First-principles data

We ran PET-OMAD-S+D3(BJ) (machine-learned potential) on the (11-20) surface of CdZn2Se2Te in P3m1 (4.2 Å film) and found that its surface energy is 0.50 J/m².

When an ordered Ga0.4Al0.6P(100) slab in #5 (8.6 Å film) is calculated with PBEsol+D3(BJ) (remark: doubtful: it includes the strain energy of another functional's geometry), the surface energy is 1.81 J/m².

We ran r²SCAN+SOC on a NbPd7(100) slab in #139 (9.8 Å film) (remark: doubtful: it includes the strain energy of another functional's geometry) and found that its surface energy is 1.94 J/m².

When a strontium hexafluorotitanate(001) slab in #225 (12.8 Å film) is calculated with PET-MAD-S 1.6 (machine-learned potential), the surface energy is 0.32 J/m².

We ran PET-MAD-S 1.6 (machine-learned potential) on an ordered Hf2In0.5Ga0.5N(11-20) slab in #187 (8.0 Å film) and found that its surface energy is 1.98 J/m².

We ran GGA-PBEsol on the (110) surface of HfFe2Ge in Fm-3m (12.5 Å film) and found that its surface energy is 2.32 J/m².

We ran HISS+SOC on a niobium sesquioxide(001) slab in #15 (9.2 Å film) (remark: doubtful: it includes the strain energy of another functional's geometry) and found that its surface energy is 1.88 J/m².

When the (010) surface of BaCuBiSe3 in P21/m (6.2 Å film) is calculated with GGA-PBEsol, the surface energy is 0.55 J/m².

We ran r2SCAN meta-GGA on a Cs2NbCl4I2(100) slab in #139 (15.4 Å film) and found that its surface energy is 0.10 J/m².

When a Sr2CuP2O8(001) slab in #12 (6.3 Å film) is calculated with r²SCAN+D3(BJ)-ATM (remark: not the ground state; doubtful: it includes the strain energy of another functional's geometry), the surface energy is 0.51 J/m².

When a BaLa2Co(11-20) slab in #164 (6.1 Å film) is calculated with GGA-PBEsol (remark: doubtful: this method may have relaxed the cell to another structure than the given one), the surface energy is 0.78 J/m².

We ran HSE12s on the (010) surface of In2GaP2Sb in Cm (6.3 Å film) (remark: doubtful: it includes the strain energy of another functional's geometry) and found that its surface energy is 0.61 J/m².